Calculated properties

At the r2SCAN meta-GGA level, a Si dangling bond (three Si back bonds) near the interface of HfO2/SiO2/Si(001) (0.6 Å into the Si from interface 4, the lower (001) face of Si against SiO2, total charge 0, reaction: Si• + HF → Si-F + H) (remark: one path at one site in one model; the released atom ends up bonded, not free; the reactants have a lower arrangement; not checked against measurements) shows a forward energy barrier of 1.32 eV and a ΔE = E_final − E_initial of -0.04 eV.
At the r2SCAN meta-GGA level, a Si dangling bond (backed by two N and one O) near the interface of Si4O5N2 on Si(001) (1.9 Å into the amorphous Si4O5N2 from interface 1, total charge 0, reaction: Si• + HF → Si-F + H) (remark: one path at one site in one model; the bonds that change differ from those named; the released atom ends up bonded, not free; may include a change elsewhere in the stack; not checked against measurements) shows a forward energy barrier of 0.98 eV.
According to r2SCAN meta-GGA, a regular O atom near the interface of amorphous HfO2 on amorphous InGaZnO4 (2.0 Å into the amorphous InGaZnO4 from interface 2, total charge +1, reaction: O-H → H on another O, sought towards the channel's middle) (remark: one path at one site in one model; may include a change elsewhere in the stack; more than one step, with one saddle converged; not checked against measurements) has a forward energy barrier of 0.92 eV and a reverse reaction barrier of 1.36 eV.
According to HISS, an N DB (backed by 2 Si) near the Si(001)/nitrided SiO2 interface (1.9 Å into the amorphous SiO2 from interface 2, total charge 0, reaction: N-H → bare N + H on a nearby anion) (remark: one path at one site in one model; not checked against measurements) has a forward energy barrier of 3.34 eV, a reverse reaction barrier of 0.70 eV and a ΔE = E_final − E_initial of 2.64 eV.
According to HISS, O-vacancy defect near the interface of an amorphous SiO2 film on amorphous InGaZnO4 (model #2) (3.4 Å into the amorphous InGaZnO4 from interface 2, total charge +2, reaction: H in the O vacancy + H on a nearby anion → the vacancy + H2) (remark: one path at one site in one model; more than one step, with one saddle converged; not checked against measurements) has a forward energy barrier of 1.83 eV.
At the LC-ωPBE level, a C dangling bond (three Si back bonds) near the interface of SiO2 with the polar faces of 4H-SiC (0.8 Å into the 4H-SiC from interface 2, the C face, (000-1), of 4H-SiC against SiO2, total charge 0, reaction: C• + NH3 → C-NH2 + H) (remark: one path at one site in one model; not checked against measurements) shows a forward energy barrier of 3.62 eV, a reverse reaction barrier of 1.39 eV and a ΔE = E_final − E_initial of 2.23 eV.
According to RPBE, a Si dangling bond (backed by two Si and one Ge, a model of the Pb1 centre) near the interface of Si0.75Ge0.25(001)/SiO2 interface with Si0.75Ge0.25 pseudomorphically strained to Si (1.0 Å into the Si0.75Ge0.25 from interface 1, total charge 0, reaction: Si• + H2 → Si-H + H) (remark: one path at one site in one model; the same calculation in HSE06 missed its lab check) has a forward energy barrier of 1.32 eV, a reverse reaction barrier of 0.19 eV and a ΔE = E_final − E_initial of 1.13 eV.
At the HSE06 hybrid DFT level, a Si dangling bond back-bonded to three Si atoms near the Al2O3/Si(001) interface (0.9 Å into the Si from interface 1, the upper (001) face of Si against Al2O3, total charge 0, reaction: Si-H → H in one of that atom's back bonds) (remark: one path at one site in one model; this method missed its lab check) shows a forward energy barrier of 1.78 eV, a reverse reaction barrier of 0.83 eV and a ΔE = E_final − E_initial of 0.95 eV.
At the RPBE level, a threefold-coordinated As with a dangling bond (bonded to one Al, one Ga and one In) near the interface of Al2O3 on As-terminated (001) In0.5Ga0.5As (1.1 Å into the In0.5Ga0.5As from interface 1, the upper As-terminated (001) face of In0.5Ga0.5As against Al2O3, total charge 0, reaction: As-H → bare As + H on a nearby anion) (remark: one path at one site in one model; not checked against measurements) shows a forward energy barrier of 0.80 eV.
According to HISS, a Si DB backed by three N atoms near the interface of Si3N4 with the polar faces of GaN (1.0 Å into the amorphous Si3N4 from interface 2, the N face, (000-1), of GaN against Si3N4, total charge 0, reaction: Si• + HF → Si-F + H) (remark: one path at one site in one model; the released atom ends up bonded, not free; not checked against measurements) has a forward energy barrier of 0.27 eV.
At the r2SCAN meta-GGA level, oxygen vacancy near the a-Al2O3/a-InGaZnO4 interface (1.2 Å into the amorphous Al2O3 from interface 1, total charge +2, reaction: H in the O vacancy + H on a nearby anion → the vacancy + H2) (remark: one path at one site in one model; may include a change elsewhere in the stack; not checked against measurements) shows a forward energy barrier of 1.10 eV, a reverse reaction barrier of 0.05 eV and a ΔE = E_final − E_initial of 1.06 eV.
According to RPBE, a regular Ge-Ge bond near the interface of GeO2 on Ge(001) (1.1 Å into the Ge from interface 1, total charge 0, reaction: Ge-Ge + H2 → Ge-H + H-Ge) (remark: one path at one site in one model; the reactants have a lower arrangement; not checked against measurements) has a forward energy barrier of 2.06 eV and a ΔE = E_final − E_initial of 0.65 eV.
At the HISS level, oxygen vacancy near the a-HfO2/a-Al2O3 interface (0.9 Å into the amorphous Al2O3 from interface 1, total charge +1, reaction: H in the O vacancy → the vacancy + H on a nearby anion) (remark: one path at one site in one model; not checked against measurements) shows a forward energy barrier of 3.35 eV.
At the r2SCAN meta-GGA level, normal O site near the interface of an amorphous Al2O3 film on amorphous InGaZn4O7 (6.7 Å into the amorphous InGaZn4O7 from interface 2, total charge +1, reaction: O-H → H on another O, sought towards the channel's middle) (remark: one path at one site in one model; not checked against measurements) shows a forward energy barrier of 0.88 eV.
At the RPBE level, a near-interface N dangling bond back-bonded to three Ga atoms in Al2O3/GaN(0001) (1.1 Å into the GaN from interface 2, the N face, (000-1), of GaN against Al2O3, total charge 0, reaction: N-H + H′2 → N-H′ + HH′) (remark: one path at one site in one model; not checked against measurements) shows a forward energy barrier of 1.76 eV, a reverse reaction barrier of 1.76 eV and a ΔE = E_final − E_initial of 0.00 eV.
At the HISS level, a Ga DB (As_2O back-bonded) near Al2O3/GaAs(001) with Ga termination (0.5 Å into the GaAs from interface 2, the lower cation-terminated (001) face of GaAs against Al2O3, total charge +1, reaction: Ga-H + H in a bond of the channel → bare Ga + H2) (remark: one path at one site in one model; the bonds that change differ from those named; the reactants have a lower arrangement; not checked against measurements) shows a forward energy barrier of 0.88 eV and a ΔE = E_final − E_initial of -0.37 eV.
At the HISS level, oxygen vacancy near the a-HfO2/a-InGaZn4O7 interface (0.8 Å into the amorphous HfO2 from interface 2, total charge +2, reaction: H in the O vacancy + H on a nearby anion → the vacancy + H2) (remark: one path at one site in one model; the reactants have a lower arrangement; not checked against measurements) shows a forward energy barrier of 0.28 eV.
According to HISS, oxygen vacancy near the a-HfO2/a-InGa3Zn2O8 interface (1.7 Å into the amorphous InGa3Zn2O8 from interface 2, total charge +1, reaction: H in the O vacancy → the vacancy + H on a nearby anion) (remark: one path at one site in one model; more than one step, with one saddle converged; not checked against measurements) has a forward energy barrier of 1.21 eV and a reverse reaction barrier of 1.46 eV.
According to RPBE, a (Al2Ga)≡N• dangling bond near the SiO2/polar Al0.25Ga0.75N interfaces (0.8 Å into the Al0.25Ga0.75N from interface 2, the N face, (000-1), of Al0.25Ga0.75N against SiO2, total charge 0, reaction: N• + H2 → N-H + H) (remark: one path at one site in one model; not checked against measurements) has a forward energy barrier of 0.00 eV, a reverse reaction barrier of 0.40 eV and a ΔE = E_final − E_initial of -0.40 eV.